Simulation summary

trigonal CaMg2Sb2 (No. 164) ([1-100] axis strained by +2.4%, remaining dimensions unchanged) was studied in PBE (remark: doubtful), where its mean clamped-ion dielectric constant equals 10.76 and its isotropically averaged refractive index n(λ → ∞) equals 3.280.